When triclinic Al3GeSc2Si (space group P-1) (P-1 order with 0% unlike pairs) is calculated with GGA-PBEsol, the DOS within ~0.4 eV of EF is 0.306 states/eV per atom and the E − E(Cm ordering) is -1.046 meV/atom.
When Ti2SSe3 (space group P2/m) is calculated with r²SCAN+rVV10 (remark: doubtful: it includes the strain energy of another functional's geometry), the E_form is -1.23 eV/atom.
We ran r²SCAN on AlC2Mo3 MAX phase (on the lattice of Mo3GaC2) and found that its ⟨dNN⟩ is 2.222 Å and its average nearest-neighbor distance at the 12-coordinate Al site is 2.930 Å.
We ran PBEsol+DMFT on orthorhombic CaO3V (space group Pnma) and found that its calculated band gap is 0.00 eV.